reconstructed NH<sub>2</sub>-bearing α-cristobalite SiO<sub>2</sub>(101) carrying 3.7 adsorbed HCl per nm², simulation cell with a 1.63 nm² cross-section parallel to the surface
functional: r2SCAN+rVV10
remark: the surface is metastable, as it has a lower form
mean Bader charge (added Cl held by hydrogen bonds alone): -0.78 e

4H-SiC(000-1) slab whose top C atoms each carry one H, after adsorbing 4.1 H per nm², simulation cell with a 0.98 nm² cross-section parallel to the surface
functional: r2SCAN+rVV10
remark: a rebuilt layer, which a real surface needn't reach; on the hexagonally stacked one of this polytype's two terraces
mean Bader charge (added H bonded to 1 C): -0.04 e
mean H-C bond length (added H bonded to 1 C): 1.087 Å